H-passivated Si(111) (one H per top-layer Si) after substitution of I for H at 0.9 nm⁻², recoil ejection of I from the surface, single trajectory, topmost I bonded to 1 surface Si atom and given 4.247 eV of kinetic energy along the outward normal, 1.15 nm² supercell, T = 0 K | r2SCAN molecular dynamics | restoring force on the iodine atom at t = 20.59 fs: 1.92 eV/Å | restoring force on the iodine atom at t = 44.79 fs: 1.97 eV/Å | restoring force on the iodine atom at t = 73.39 fs: 1.74 eV/Å | restoring force on the iodine atom at t = 108.59 fs: 1.19 eV/Å | restoring force on the iodine atom at t = 156.99 fs: 0.34 eV/Å